{"formula": "tetragonal (P42/nmc) ZrO2 with N on 3.12% of the anion sites and F on 3.12% of the anion sites", "case": "Zr₃₂O₆₀N₂F₂ supercell, zero stress", "xc": "DFT-r2SCAN", "remark": "the same calculation in r2SCAN+rVV10 missed its lab check", "average low-frequency dielectric constant at constant strain": 62.7, "minimum principal value of the static relative permittivity tensor at fixed strain": 19.1, "second-largest principal static permittivity at constant strain": 76.9, "largest principal static relative permittivity ε^S": 92.1}
{"formula": "the gas-phase dissociative electron attachment e⁻ + P(OMe)2 → P(OMe) + OCH3⁻", "xc": "CCSD(T)//ωB97X-D3(BJ)", "remark": "not checked against measurements", "thermochemical threshold at 0 K [eV]": 2.06}
{"formula": "polar o-phase of Hf₀.₅Zr₀.₅O₂ (Pca2₁)", "case": "(001) layer strained biaxially by +3%, random alloy modelled by a single Hf₁₆Zr₁₆O₆₄ SQS, no domain walls, long axis as 1 and polarization direction as 3, fluorite taken as the nonpolar reference", "xc": "DFT-PBEsol", "remark": "not checked against measurements", "stiffness coefficient C44 [GPa]": 79, "stiffness coefficient C55 [GPa]": 53, "stiffness coefficient C66 [GPa]": 88}
{"formula": "Ir(111), with a quarter layer of O in fcc hollows (2×2)", "case": "surface O atom (bonded to Ir, and to Mo of the adsorbate; 0.8 Å above the adsorbate-free surface's top heavy atom) beside intact adsorbed MoF6, coverage 0.98 per nm²", "xc": "r2SCAN ΔSCF on r2SCAN+rVV10 geometries", "remark": "its lab check passed, but had no case like this; partly dissociated, with a bond stretched by over 18%; a bond of the surface opens", "binding energy Eb of the oxygen 1s level with respect to the Fermi energy after calibration to one experimental line [eV]": 530.28}
{"formula": "pristine α-Al₂O₃(0001)", "case": "F atom (bonded to W, and to Al of the surface; F-W 2.09 Å, F-surface Al 1.80 Å) of intact adsorbed WF6, 0.73 nm⁻² coverage", "xc": "r2SCAN+rVV10", "remark": "partly dissociated, with a bond stretched by over 18%; at best metastable, as a reacted form is lower; a bond of the surface opens", "perpendicular height above the outermost heavy atom of the adsorbate-free substrate [angstrom]": 2.0}
{"formula": "amorphous Ga-Zn oxide (Ga:Zn = 1:1)", "case": "Ga atom (bonded to 4 O; 3.07 Å from the defect) at an O vacancy holding one H (charge +1; as H on metal; the missing O was bonded to 2 Ga and 2 Zn; nearest metals Zn at 1.6 Å, Zn at 1.9 Å, Ga at 3.1 Å, Zn at 3.1 Å and Ga at 3.2 Å)", "xc": "LAK on r2SCAN geometries", "remark": "such values missed their lab check; a learned potential made the glass; includes a lasting rearrangement of the glass", "⁷¹Ga QCC (C_Q) [MHz]": -25.0}
{"formula": "appearance of Cl⁺ from gaseous GeCl₃ under electron impact (co-products: GeCl₂ + 2 e⁻)", "xc": "ωB97M-V//ωB97X-D3(BJ)", "remark": "not checked against measurements", "thermochemical threshold at 0 K [eV]": 14.87}
{"formula": "[WO₂(HPO₄)(OH)₂(H₂O)]²⁻(aq) + H₃PO₄(aq) ⇌ [WO₂(HPO₄)(H₂PO₄)(OH)(H₂O)]²⁻(aq) + H₂O", "case": "ligand, in any protonation state: phosphate", "xc": "PBE0-D3(BJ)/SMD//B3LYP-D4 with 12 explicit outer waters", "remark": "not checked against measurements, and ωB97M-V/SMD's mean absolute error on binding constants is 1.8 log units", "common logarithm of the reaction equilibrium constant at 25 °C": 2.8}
{"formula": "MoO2Cl2 adsorbed on hydroxylated wurtzite ZnO(10-10), with 3.0 terminal OH, 3.0 bridging OH and 3.0 H2O per nm²", "case": "coverage 0.75 per nm², intact", "xc": "rev-vdW-DF2//r2SCAN+rVV10", "remark": "not checked against measurements; at best metastable, as a reacted form is lower in r2SCAN+rVV10; a bond of the surface opens", "adsorption energy, negative when adsorption is favourable [eV]": -1.02}
{"formula": "polar orthorhombic (Pca21) ZrO2 with Ba on 3.12% of the cation sites and compensating vacancies on 1.56% of the O sites", "case": "stress-free, one quasi-random Zr31BaO63 cell, uniform polarization reversal with the polar and spacer layers swapping roles", "xc": "HSE06 on r2SCAN+rVV10 geometries", "remark": "not checked against measurements", "ferroelectric switching energy barrier [meV per formula unit]": 47.5}
{"formula": "lone gold atom on a free-standing one-layer 1H-TaS₂ membrane with one missing S atom in the top face", "case": "adsorbed from above", "xc": "rev-vdW-DF2", "Bader effective charge of Au, positive for electron loss [e]": -0.40, "μ_Au (Hirshfeld) [μB]": 0.00, "net spin magnetization [μB]": 0, "shortest Au–Ta distance d_min [angstrom]": 2.76}
{"formula": "HfO₂ in the tetragonal P42/nmc phase with 6.25% titanium substitution on the cation sublattice", "case": "Hf₃₀Ti₂O₆₄ SQS supercell, one configuration, matched to the polar phase's (001) plane at -2% biaxial strain, own lowest-energy orientation", "xc": "DFT-r2SCAN", "remark": "the same calculation in r2SCAN+rVV10 missed its lab check; the tetragonal cell is distorted, and is tetragonal only on average", "average low-frequency dielectric constant at constant strain": 28.8, "total (electronic + ionic) out-of-plane dielectric constant at fixed strain, with the fourfold axis normal to the film": 18.4, "minimum principal value of the static relative permittivity tensor at fixed strain": 18.4, "second-largest principal static permittivity at constant strain": 30.1, "largest principal static relative permittivity ε^S": 37.8}